Simulation summary

compound, symmetry, case, functional, remark, result
Sc₆BiSb₂Se₃, C2/m, -, r2SCAN, -, cell volume per atom 23.1 A^3/atom
HgV2O6, Pbca, -, r2SCAN, -, V-site V_zz 3.71 ×10²¹ V/m²; EFG asymmetry (V) 0.11; V quadrupolar coupling constant C_Q (absolute value) 4.67 MHz; highest V NQR frequency 0.999 MHz
ScAu2Sn, Fm-3m, -, r2SCAN, -, crystallographic density D_x 11.8 g/cm³
Zn₂MoO₄(TeO₃), P2₁, -, r2SCAN + spin-orbit coupling, -, hole-band spin splitting 12 meV; conduction-band spin splitting 11 meV; spin-splitting parameter α of the conduction band 0.16 eV Å
C₂₂H₁₆N₂O₁₄, P1̄, -, r2SCAN+rVV10, -, single-crystal elastic constant C45 -1.7 GPa; single-crystal elastic constant C46 -1.7 GPa; single-crystal elastic constant C56 -2.4 GPa
Tl₂PtBrCl₅, I4mm, -, r2SCAN+rVV10, -, Pt–Cl nearest-neighbor distance 2.33 Å; Pt–Br nearest-neighbor distance 2.45 Å; Tl–Br nearest-neighbor distance 3.45 Å
MnSnVF₆, P3̄1c, -, r2SCAN+U, -, electron effective mass for density of states calculations 0.44 m₀; N_C (300 K) 7.4e+18 cm^-3; separation between the lowest conduction band and the next one of the same spin 1.08 eV; opposite-spin CB edge relative to the overall CB minimum 0.11 eV; valence-band hole effective mass 36 m₀; hole DOS effective mass 14 m₀
Zn₃Ni₄Sb₂O₁₂, C2/c, 121Sb Mössbauer resonance, r2SCAN, -, Sb isomer shift δ (vs. InSb) 7.01 mm/s; eQV_zz(Sb) 2.90 mm/s; Sb-site V_zz -6.61 ×10²¹ V/m²; EFG asymmetry (Sb) 0.24
K₂BeH₄, Pnma, -, r2SCAN + spin-orbit coupling, -, hole-band spin splitting 0.00 meV; spin-splitting coefficient α_VB 0.00 eV Å; conduction-band spin splitting 0.00 meV; spin-splitting parameter α of the conduction band 0.00 eV Å
Ba₂BiPaS₆, C2/m, -, r2SCAN+rVV10 shifted to the HSE06 gap, -, refractive index for 589 nm light polarised parallel to the b-axis 2.89; RI at 589 nm (almost normal to the bc plane) 2.91; refractive index at 5° from [001] at a wavelength of 589 nm 2.93
Pd₆InSb, P4/mmm, -, r2SCAN, -, NN Pd–Pd separation 2.82 Å; Pd–Sb nearest-neighbor distance 2.82 Å; Pd–In nearest-neighbor distance 2.83 Å
LaCu₄As₃, P4/mmm, -, r2SCAN, -, number of 5d electrons per lanthanum atom in filled states 2.1; number of 4f electrons per lanthanum atom in filled states 0.2; occupied La 4f band centre relative to E_F -1.71 eV; number of 3d electrons per copper atom in filled states 9.7; occupied Cu 3d band centre relative to E_F -3.21 eV; number of 4s electrons per arsenic atom in filled states 1.6
Ta₄Cu₂N, Fd3̄m, -, r2SCAN, -, N quadrupolar coupling constant C_Q (absolute value) 0.097 MHz; highest N NQR frequency 0.073 MHz
Rb₃Cd₂PdF₉, P3̄m1, -, HSE06, -, calculated band gap E_g 3.65 eV
HfPdAu, I4mm, -, r2SCAN, -, N(E_F) with SOC 0.34 per eV per atom
HfTa₂Sb, Cmcm, -, r2SCAN, -, Re(ε) at 633 nm 1.4; imaginary part of the dielectric function at 633 nm 19
BaHf₄N₆, Cmcm, -, r2SCAN shifted to the HSE06 gap, -, calculated blueshift of the absorption onset from the bandgap 0.18 eV; direct absorption edge (α = 10 μm⁻¹) 2.60 eV; direct optical absorption coefficient α at λ = 589 nm 2.2 per μm; ideal solar conversion efficiency of a 0.5 micron thick PV cell without phonon-assisted absorption 26.1 %
Rb2CaCe2S6, C2/m, -, r2SCAN+rVV10, -, cell volume per atom 30.3 A^3/atom
ZrTiZn17, R3m, -, r2SCAN, -, number of 4d electrons per zirconium atom in filled states 3.9; occupied Zr 4d band centre relative to E_F -1.98 eV; number of 3d electrons per titanium atom in filled states 3.3; occupied Ti 3d band centre relative to E_F -1.32 eV; number of 3d electrons per zinc atom in filled states 10; occupied Zn 3d band centre relative to E_F -8.03 eV
Ti2FeNiBi2, I-42d, -, r2SCAN, -, hole eff. mass (ab plane) 1.0 m₀; hole effective mass along [001] 14 m₀
LaYCu₂Ge₂, P3̄m1, -, r2SCAN, -, single-crystal elastic constant C11 191 GPa; single-crystal elastic constant C12 51.6 GPa; single-crystal elastic constant C13 57.4 GPa; single-crystal elastic constant C33 115 GPa; single-crystal elastic constant C44 56.6 GPa; single-crystal elastic constant C14 7.9 GPa
Y₂Ru₂Zn₃, C2/m, -, r2SCAN, "metallic, and in good metals electrons carry most of the heat", K/μ 3.25; longitudinal wave velocity 4.42 km/s; sound velocity v_T (shear mode) 2.07 km/s; mean sound speed 2.33 km/s; characteristic Debye temperature Θ 261 K; minimal lattice thermal conductivity (k_min) 0.67 W/mK
Cs₃MoReO₈, R3m, -, HSE06, -, calculated smallest direct gap 4.66 eV; calculated SOC-corrected band gap 4.62 eV; calculated lowest direct bandgap including spin-orbit interaction 4.64 eV
Sr₂PdCuAs₄, Amm2, -, r2SCAN, -, number of 4p electrons per arsenic atom in filled states 3.9; occupied As 4p band centre relative to E_F -3.27 eV
RbEu(SeO4)2, C2/m, -, r2SCAN, -, energy above the hull (EAH) 0.0 meV atom⁻¹; energy of cohesion 4.09 eV per atom; crystallographic density D_x 3.89 g/cm³
KGaSe₃, P1, -, r2SCAN+rVV10, -, NN Se–Se separation 2.38 Å; Ga–Se nearest-neighbor distance 2.39 Å; K–Se nearest-neighbor distance 3.30 Å
CrFe2Pd8, C2/m, -, r2SCAN, -, maximum ρλ over the transport axes 21.4 ×10⁻¹⁶ Ω m²; transport spin polarisation 47 %
BaRh2Ga3, Cmcm, -, r2SCAN, -, lightness (L*) 78; a* 0.00; colour coordinate b* 6; C* (CIELAB color) 6
Ca₄Au₃Ge, Pmm2, -, r2SCAN, -, imaginary dielectric function ε_2 (interband only) at 3 eV 7.9; imaginary dielectric function ε_2 (interband only) at 5 eV 5.5
Sr₆Au₅P, Immm, -, r2SCAN, -, reflectance at a wavelength of 450 nm 32 %; reflectance at a wavelength of 550 nm 42 %; reflectance at a wavelength of 633 nm 50 %; reflectance at a wavelength of 650 nm 51 %
NbPd9Al2, P4/mmm, -, r2SCAN, -, "ω_p 3.02 eV; Fermi-surface rms average of v_F 3.71 ×10⁵ m/s; ρ·λ 23.4 ×10⁻¹⁶ Ω m²; ω_p,min 2.45 eV; largest principal value of ω_p 3.27 eV; ρ × λ (best axis) 21.3 ×10⁻¹⁶ Ω m²"
Zr2Rh3Cu, P-3m1, -, r2SCAN, -, modulus of rigidity 29.4 GPa; Young's modulus of elasticity 83.8 GPa; Poisson's coefficient ν 0.43; crystallographic density D_x 9.68 g/cm³; bulk modulus under hydrostatic loading 188 GPa; universal elastic anisotropy index 16